DFT results

| Crystal | Symmetry | Case | Theory | Remark | Result |
|---|---|---|---|---|---|
| rhombohedral Ti3AlC | R-3m | - | SG4 | - | density of states within about 0.4 eV of the Fermi energy 0.690 states/eV per atom |
| orthorhombic Sc4GaN5 | Immm | (0 1 0) facet, 6.7 Å film | GGA-PBEsol | - | E_surf 1.21 J m-2 |
| tetragonal PtCu3 | I4/mmm | (1 0 0) facet, 7.4 Å film | GGA-PBEsol | - | vacuum work function 5.04 eV |
| hexagonal Sc2S | P63mc | Se dopant on a S site (Se_S), 1 in 8 | GAM | doubtful: it includes the strain energy of another functional's geometry | energy of substitution 0.90 eV |
| trigonal Ga2TeS | P-3m1 | ultrathin sheet, 2 layers | rev-vdW-DF2 | - | harmonic mean of the directional hole effective masses 0.164 m₀ |
| Li2Mg2BiAs | P-4m2 | Cd substituting for Mg, 1 in 8 | WC | doubtful: it includes the strain energy of another functional's geometry | energy of substitution 0.72 eV |
| Co2AgCu | R-3m | (11-20) surface, 5.2 Å film | HSE | doubtful: it includes the strain energy of another functional's geometry | E_surf 1.01 J m-2 |
| Ag2CuSnSe4 | I-42m | neutral Se-on-Sn antisite, 32-atom cell, from the pure elements | mBEEF | doubtful: it includes the strain energy of another functional's geometry | energy of formation 2.39 eV |
| tetragonal Mg2IrSi2 | P4/mbm | - | r²SCAN | - | density of states within about 0.2 eV of the Fermi energy 0.140 states/eV per atom |
| La2ScTe2S2 | I4/mmm | neutral N interstitial, 35-atom cell | HSE12s | - | density of states within about 0.4 eV of the Fermi energy 0.312 states/eV per atom |
| TiCuSb | I4/mmm | - | DFT-LDA | - | density of states within about 0.2 eV of the Fermi energy 0.572 states/eV per atom |
| Hf2NbC3 | P-3m1 | Zr substituting for Nb, 1 in 4 | r²SCAN | - | density of states within about 0.4 eV of the Fermi energy 0.210 states/eV per atom |
| B1 plutonium monoantimonide | - | (0 0 1) facet, 6.1 Å film | HSE | - | vacuum work function 4.37 eV |
| tetragonal Mn2Zr2CGe2 | I4/mmm | - | DFT-LDA | - | density of states within about 0.2 eV of the Fermi energy 0.735 states/eV per atom; spin polarization P close to the Fermi level -3.98 %; largest local magnetic moment (spin contribution) 1.552 μB |
| trigonal SrCaCu2P2 | P-3m1 | (11-20) facet, 8.0 Å film | HSE | - | calculated smallest direct gap 1.344 eV |
| rhombohedral InAl4PAs4 | R3m | - | r²SCAN | - | unit cell dimension a 4.044 angstrom; unit-cell parameter c 49.63 angstrom |